DFT results

monoclinic Sr2Mg3O5 in C2/m by DFT (r2SCAN) → formation energy -2.90 eV/atom
orthorhombic Li5InO4 in Pmmn, (110) face by DFT (r2SCAN) → surface energy 0.81 J/m2
monoclinic NiP2Se7 in C2/m by r2SCAN+rVV10 → density 4.51 g/cm³, energy above competing phases 33 meV/atom, cohesive energy 3.22 eV/atom
orthorhombic TiMn3Ir4 in Cmmm by r2SCAN with spin-orbit coupling, self-consistent → self-consistent anisotropy constant K in r2SCAN 1.21 MJ/m³, self-consistent anisotropy energy per magnetic atom in r2SCAN 0.275 meV
Ta3N2 in P63/mmc by DFT (r2SCAN) → net magnetic moment 0.00 μB/atom
TiV2O4 in Imma by r2SCAN+U → shear modulus 62 GPa, Young's modulus 166 GPa
orthorhombic chromium dioxide in Pmmn, (001) face by r2SCAN+rVV10 → work function 7.01 eV
rhombohedral Be3SiB2 in R-3m by DFT (r2SCAN) → bulk modulus 147 GPa